DFT results

[RPBE on rescaled r2SCAN geometries] Al3Sc (Pm-3m, cubic), suspended 0.47 nm diameter [110]-oriented nanowire, 6-atom Al4Sc2 repeat unit: Fermi-level DOS per atom = 0.866 states/(eV atom)
[PBEsol on HSE06 geometries] 4H-SiC (P63mc, hexagonal), nickel on the silicon site, 4H polytype, charge -2, spin 1, on the hexagonal site of Si, about C3v symmetry, nucleus: Si with 4 C at 1.82 to 1.91 Å, 3.1 Å from the atom with the most spin, mean of 3 alike: local spin population from Voronoi analysis = 0.003 electrons
[GGA-PBEsol] symmetric tilt grain boundary on the (338) plane about the [1-10] axis in MoSi2 (C11b structure) (remark: not checked against measurements): interfacial work of separation = 3.47 J m-2
[PBE0-D3(BJ)//ωB97X-D3(BJ)] post-reactive complex in the gas-phase reaction of Rh(CH2CHCH2)(CO)2 with HI to give RhI(CO)2 and CH3CHCH2, spin singlet (remark: not checked against measurements): relative enthalpy ΔH at 298 K (isolated reactants taken as zero) = -121.2 kJ mol⁻¹